Crystal, Space group, Functional, Result
Ta3Be2AlC, "Fd-3m, no. 227", DFT (r2SCAN), shear modulus 152 GPa; Young's modulus 365 GPa
Ca2FeOsO6, "P2_1/c, no. 14", r²SCAN+U, formation energy -2.29 eV/atom
(001)-oriented FeNi2 surface, "I4/mmm, no. 139", DFT (r2SCAN), surface energy 2.39 J/m2
Nb12CdSb3, Fm-3, revTPSS, volume 18.2 Å³/atom